First-principles data

bare tetragonal SrTiO3(001), SrO-ended, surface Sr atom (bonded to 8 O; 0.2 Å below the surface's top heavy atom; one of 8 alike) by PBEsol ΔSCF on r²SCAN+rVV10 geometries (remark: its lab check passed, but had no case like this; the real surface's full reconstruction is left out; its calibration, in a metal, may not carry over) => Sr 3d5/2 core-electron binding energy (CEBE) relative to vacuum after calibration to a single measured line 136.47 eV
gaseous bis(cyclopentadienyl)strontium (SrCp2), Sr atom (bonded to 10 C), isolated molecule by RPBE ΔSCF on r²SCAN+rVV10 geometries (remark: its lab check passed, but lacked some of these elements; its calibration, in a metal, may not carry over) => Sr 3d5/2 core-electron binding energy (CEBE) relative to vacuum after calibration to a single measured line 139.68 eV
gaseous bis(pentamethylcyclopentadienyl)strontium (Sr(C5Me5)2), Sr atom (bonded to 10 C), isolated molecule by PBEsol ΔSCF on r²SCAN+rVV10 geometries (remark: its lab check passed, but lacked some of these elements; its calibration, in a metal, may not carry over) => Sr 3d5/2 core-electron binding energy (CEBE) relative to vacuum after calibration to a single measured line 138.75 eV